| formula | space group | method | average QTAIM atomic volume of Rb [Å^3] | average QTAIM atomic volume of Ba [Å^3] | average QTAIM atomic volume of Ta [Å^3] | average QTAIM atomic volume of Se [Å^3] |
|---|---|---|---|---|---|---|
| RbBaTaSe4 | P21/m | r2SCAN+rVV10 | 29.2 | 27.9 | 15.9 | 40.6 |